Simulation summary

According to r²SCAN+rVV10, Li32Te15 in Im-3m, #229 (no spin) has a density of 3.30 g cm⁻³ and a cohesive energy Ec of 3.01 eV per atom.
According to r2SCAN meta-GGA, the (001) face of Ba3O13V4 in C2/c, #15 has a surface energy σ of 0.6 J m⁻².
At the r2SCAN meta-GGA level, Ti4TaTe4 in I4/m shows a max. atomic moment of 1.17 Bohr magnetons, a net magnetization of 0.00 T and an energy of the lowest non-ferromagnetic order relative to the ferromagnetic state of -46 meV per magnetic atom.
According to r²SCAN+U+rVV10, ClFe3Ge3Na4O12 in P-43n, #218 has a magnetization M of 0.0 μB/atom.
At the r²SCAN+rVV10 level, BaCuInS3 in Pna21, #33 shows a ΔEf of -1.2 eV per atom.
According to r2SCAN meta-GGA, the (21-30) face of N4Ta3V in P-6m2, #187 has a surface energy σ of 3.1 J m⁻².
According to r2SCAN meta-GGA, Fe23RuS47Te in Pm, #6 has a cell volume per atom of 14 Å³ per atom.
According to HSE06 hybrid DFT, Cl6Nb2Zr in P-1, #2 has a calculated energy gap of 1.4 eV.